DFT (PBEsol) gives CoPtAuCu (No. 25) a theoretical energy band gap of 0.00 eV.
DFT (PBE) predicts that a neutral Al vacancy (site 3 of 5) in Ti2NbAl5 (Pmm2) (under -3% of biaxial strain in the (100) plane ({100} on the underlying tetragonal axes), 32-atom cell) has a mean outward relaxation of the nearest neighbours around the defect of -0.031 Å and a maximum displacement of a host atom from its unrelaxed position of 0.071 Å.